We ran DFT-r2SCAN on polar orthorhombic (Pca21) HfO2 with Al on 6.25% of the cation sites, Si on 3.12% of the cation sites and compensating vacancies on 1.56% of the O sites (stress-free, one quasi-random Hf29Al2SiO63 cell, uniform polarization reversal with oxygen crossing the cation planes, through Pbcm) (remark: the same calculation in r2SCAN+rVV10 missed its lab check; real films switch at far lower fields) and found that its intrinsic coercive field from the path's steepest slope (forward) is 23.8 MV/cm and its intrinsic coercive field from the path's steepest slope (backward) is 18.0 MV/cm.

When a 5-layer stack of WSe2 in AbA CaC BcB CaC AcA stacking (sites lettered from the bottom, anions in capitals) is calculated with rev-vdW-DF2 (remark: not checked against measurements), the spacing between the facing atomic planes of layers 1 and 2 (from the bottom) is 3.185 Å, the spacing between the facing atomic planes of layers 2 and 3 (from the bottom) is 3.186 Å, the spacing between the facing atomic planes of layers 3 and 4 (from the bottom) is 3.187 Å and the spacing between the facing atomic planes of layers 4 and 5 (from the bottom) is 3.177 Å.

When thermal-mode ALD of Mo3Si, step 1 MoO2Br2, step 2 Si2Cl6, step 3 H2, on the Si-terminated Mo3Si(110) growth surface (doses: 10 Pa for 2 s then 100 Pa for 10 s then 100 Pa for 10 s, with 5 s purges) is calculated with a mean-field microkinetic model on optB88-vdW//rev-vdW-DF2 (worse than guessing on published processes) (remark: this model missed its lab check; saturation is unsure, as dense layers rebuild the surface; no growth of Mo3Si, with solid SiO2 favoured; that may be false, as this functional puts deposition too far uphill; not yet steady), the net Mo growth per cycle (100 °C) is 0.00 atoms/nm², the net Si growth per cycle (100 °C) is 0.00 atoms/nm², the net Mo growth per cycle (200 °C) is 0.015 atoms/nm² and the net Si growth per cycle (200 °C) is 0.0092 atoms/nm².

We ran DFT-PBEsol on Sr-site co-doped Ruddlesden-Popper Sr2TiO4 (2 La + 2 Na per 4-formula-unit cell) (lowest arrangement found, stress-free, space group Cmm2, the ideal Ruddlesden-Popper cell's axes a ≤ b, single domain at 0 K and fixed strain) (remark: the same calculation in r2SCAN+rVV10 missed its lab check) and found that its permittivity between fields of ±1 MV/cm (along a) is 50.2, its polarization induced by 1 MV/cm (along a) is 4.36 μC/cm² and its energy density stored at 1 MV/cm (along a) is 2.16 J/cm³.